Calculated properties

[r2SCAN] Si3GeC6 [Cm], -1.5% biaxial strain in the (100) plane: frequency of the lowest Γ-point optical mode (negative values denote imaginary frequencies) = 172.0 cm⁻¹
[HSE06] AlTlSb2 [I-42d]: E_form = -0.10 eV atom⁻¹